Calculated properties

- ordered Si₀.₅Ge₀.₅ (P3m1), uniaxial strain ∥ [1-100]: -1%: PBE average lateral strain 0.188 %
- SnSi₂Ge₃ (P3m1), uniaxial strain ∥ [0001]: +0.5%: LDA average lateral strain -0.091 %
- BiSb₃Te₆ (R3m), uniaxial strain ∥ [1-100]: -1.2%: PBE+D3(BJ) average lateral strain 0.400 %
- Ru₅Ir (R32), uniaxial strain ∥ [11-20]: -3%: r2SCAN average lateral strain 0.779 %
- ordered Sn₀.₅Ge₀.₂Si₀.₃ (R3m), uniaxial strain ∥ [0001]: -1.5%: PBE average lateral strain 0.356 %
- RuNiAl2 (P4/mmm), +3.6% uniaxial strain along [001]: LDA average lateral strain -1.058 %
- Rh₅B₄ (P6₃/mmc), uniaxial strain ∥ [11-20]: -1%: PBEsol average lateral strain 0.425 %
- Fe₂O₃ (R-3c), uniaxial strain ∥ [11-20]: +2%: PBE average lateral strain -0.830 %
- ordered InSb₀.₈As₀.₂ (R3m), uniaxial strain ∥ [0001]: +3%: PBEsol average lateral strain -0.668 %
- rhombohedral KNbO₃ (R3m), uniaxial strain ∥ [11-20]: -1%: PBEsol average lateral strain 0.344 %
- Co₂Au₃In₃ (P3m1), uniaxial strain ∥ [0001]: +1.5%: rVV10 average lateral strain -0.790 %
- ordered Cd₀.₅Zn₀.₅S₀.₇₅Se₀.₂₅ (R3m), uniaxial strain ∥ [0001]: +1.5%: r2SCAN average lateral strain -0.453 %
- SiO₂ (P6₂22), uniaxial strain ∥ [0001]: -2.25%: PBE average lateral strain 0.922 %
- LaYAl2O6 (R32), +1% uniaxial strain along [0001]: PBE average lateral strain -0.173 %
- RuCo₂Si₆ (P-3m1), uniaxial strain ∥ [0001]: -3%: PBEsol average lateral strain 1.108 %
- La2RuAlO6 (I4/m), +2.4% uniaxial strain along [001]: PBE average lateral strain -0.828 %